IrCu (C2/m), (100) slab, d_slab = 4.3 Å by DFT-LDA => WF 5.6 eV
Au3AgSn2 (Cmcm), (010) surface, 7.6 Å film by DFT (PBEsol) => DOS near EF (about ±0.2 eV) 0.401 states/eV per atom